Simulation summary

barium bismuthate [P-1]
functional: DFT-PBEsol
shear modulus: 30 GPa
tensile modulus: 77 GPa

Hf3Si [P4_2/n]
functional: DFT-r2SCAN
volume per atom: 19.8 Å³ per atom

C5H6O2N2 [Ibam]
functional: DFT-HSE06
computed E_g (direct): 4.48 eV

RbSbOF4 [P2_1/m]
functional: r2SCAN+rVV10
shear modulus: 22 GPa
tensile modulus: 54 GPa

γ-silicon nitride [Fd-3m]
functional: r2SCAN+rVV10
DOS effective mass of electrons m_de: 0.83 m_0
hole DOS mass: 7.13 m_0
minimum CB to CB+1 separation ΔE_min around the CBM: 0.00 eV
electron effective mass in the lightest direction: 0.40 m_0
maximum directional electron effective mass: 0.40 m_0
abs(E_c↑ − E_c↓): 0.00 eV
experiment: Si3N4 (amorphous): electron mass 0.5 m_e (film, approximate value)

LaInN2 [Pnma], (101) surface
functional: DFT-r2SCAN
surface energy γ: 1.14 J/m^2

La2AgPd5S8 [Pmmm]
functional: DFT-PBEsol
density: 6.39 g cm⁻³
electronic DOS g(E_F): 0.29 per eV per atom

Ba12Zr9Mo2O36 [R-3m]
functional: DFT-r2SCAN
density: 6.19 g cm⁻³
formation energy with respect to competing phases: 4 meV per atom
cohesive energy per atom: 6.61 eV atom⁻¹

Gd2Bi4O9 [I4/m]
functional: DFT-r2SCAN
heat of formation: -2.10 eV atom⁻¹

Ga3AsS3 [Pc]
functional: r2SCAN+rVV10
shear modulus: 31 GPa
tensile modulus: 76 GPa

Re3B4 [P-3m1]
functional: DFT-r2SCAN
net magnetic moment μ: 0.00 Bohr magnetons per atom

Y4Ge3 [I-43d]
functional: r2SCAN+rVV10
volume per atom: 24.5 Å³ per atom

Ni(NO3)2 [P-1]
functional: r2SCAN+U+rVV10
computed band gap: 3.05 eV

CoCuAl2 [P4/mmm], H interstitial (H_{i})
functional: DFT-r2SCAN
total magnetic moment of the cell with one extra H atom relative to the pristine cell: 0.08 μ_B

ordered Cs0.5Li0.5Ni6SbO9 [P1]
functional: r2SCAN+U
volume per atom: 11.6 Å³ per atom

Mg3Ge2Te2 [P-3m1]
functional: r2SCAN+rVV10
shear modulus: 22 GPa
tensile modulus: 56 GPa

Nb3Si5As [C2], (100) facet
functional: r2SCAN+rVV10
surface energy γ: 2.11 J/m^2

CsBaBiTeO6 [F-43m]
functional: DFT-r2SCAN
bulk modulus B: 124 GPa

Zn2TiSnN4 [Pmn2_1]
functional: r2SCAN+rVV10
density: 5.82 g cm⁻³
formation energy with respect to competing phases: 14 meV per atom
cohesive energy per atom: 4.46 eV atom⁻¹

Y8Bi7Te9 [Pmm2]
functional: r2SCAN+rVV10
shear modulus: 34 GPa
tensile modulus: 86 GPa

CeCmO4 [P4/mmm]
functional: DFT-HSE06
computed band gap: 1.36 eV

pyrochlore tungsten trioxide
functional: DFT-HSE06
computed E_g (direct): 4.27 eV
experiment: WO3 (P21/c): smallest direct gap 3.5 eV (direct optical gap, photoelectrochemical)

FeVO4 [P-43m]
functional: DFT-r2SCAN
computed band gap: 1.91 eV
experiment: FeVO4 (P-1): optical gap 2.1 eV

SmNiAsO [P4/nmm]
functional: DFT-r2SCAN
volume per atom: 16.2 Å³ per atom